First-principles data

formula & symmetry & case & experiment & method & remark & result \\
\hline
Rb2HfCl6 & R-3 & - & - & DFT (r2SCAN) & - & ΔE_f -2.3 eV atom⁻¹ \\
B2AsSb & R3m & - & - & DFT (r2SCAN) & - & lattice parameter along the a axis 3.558 Å; lattice parameter c 17.46 Å; crystallographic density D_x 5.681 g/cm³; average nearest-neighbor distance 2.121 Å; minimum first-shell distance around As 2.059 Å; maximum distance from As to its first-shell neighbors 2.158 Å \\
PdTe2 & P-3m1 & - & band gap 0 eV (C6, a metal, no gap) & SCAN+rVV10 & - & calculated electronic band gap 0.0 eV \\
HgMg2S2Se & R3m & - & - & HISS+SOC & - & calculated smallest direct gap 1.865 eV; directionally averaged hole effective mass (harmonic mean) 0.349 m0; modulus of rigidity (Hill average) 19.35 GPa; E_VRH 52.30 GPa; C11 87.33 GPa; C12 49.03 GPa \\
In2PtAg & P4/mmm & - & - & DFT (r2SCAN) & - & crystallographic density D_x 11.71 g/cm³; average nearest-neighbor distance 2.881 Å; lattice parameter along the a axis 3.400 Å; lattice parameter c 6.533 Å; mean In-site bond distance (CN = 13) 3.072 Å \\
ordered Sc0.5In0.5N & C2/m & - & - & DFT (PBEsol) & - & ε(0) 47 \\
AgPbF6 & P-1 & on the lattice of AgSnF6 & - & DFT (r2SCAN) & - & lowest ω_opt(Γ) (< 0 if imaginary) 82.47 cm-1 \\
Nb2Pd3 & Immm & - & - & DFT (r2SCAN) & - & ΔE_f -0.4 eV atom⁻¹ \\
SrHfNb2O8 & P-3m1 & - & - & AM05+U & doubtful & directionally averaged hole effective mass (harmonic mean) 3.158 m0 \\
AgCo2Al3 & P4/mmm & - & - & DFT-LDA & - & cell volume per atom 12 Å³/atom \\
CaZn & Pm-3m & - & - & LDA+U & - & cell volume per atom 22 Å³/atom \\
SnSTe & F-43m & - & - & HSE12 & - & cell volume per atom 29 Å³/atom \\